Simulation summary

## Li2SeSnTe3Zn in Cm, no. 8
r2SCAN meta-GGA results
electron effective mass: 0.25 m_0

## YTeI in Pmmn
r²SCAN+rVV10 results
remark: doubtful
electron effective mass: 0.75 m_0

## PbPo in F-43m, no. 216
HSE06 hybrid DFT results
electron effective mass: 0.48 m_0

## ordered Mg0.75Hg0.25O in P-6m2, no. 187
r2SCAN meta-GGA results
remark: doubtful: the gap is so narrow that the bands may be inverted
electron effective mass: 0.13 m_0